Computed values

At the rev-vdW-DF2 level, CH3C(O)2CC(CH)O* dissociation into CH3C(O)O* and CHC(C)O* on Ru(10-15) shows a d(C–C) at the saddle point for the bond being cleaved of 2.16 Å, an abs(ν_imag) at the TS, rigid slab of 440 cm^-1, a q_ads(TS), net Bader charge of -1.78 e and a ZPE correction to the forward barrier of -0.05 eV. According to rev-vdW-DF2, the reaction CH2CC* → CH2* + C2* on Mo(111) has a d(C–C) at the saddle point for the bond being cleaved of 1.91 Å, an abs(ν_imag) at the TS, rigid slab of 383 cm^-1, a q_ads(TS), net Bader charge of -2.00 e and a ZPE correction to the forward barrier of -0.09 eV. At the rev-vdW-DF2 level, CHCCHCO* dissociation into CHCCH* and CO* on Rh(111) shows a d(C–C) at the saddle point for the bond being cleaved of 1.77 Å, an abs(ν_imag) at the TS, rigid slab of 443 cm^-1, a q_ads(TS), net Bader charge of -0.44 e and a ZPE correction to the forward barrier of -0.05 eV. At the rev-vdW-DF2 level, the reaction CHCHCCO* → CHCHC* + CO* on Ir(111) shows a d(C–C) at the saddle point for the bond being cleaved of 1.81 Å, an abs(ν_imag) at the TS, rigid slab of 414 cm^-1, a q_ads(TS), net Bader charge of -0.57 e and a ZPE correction to the forward barrier of -0.04 eV.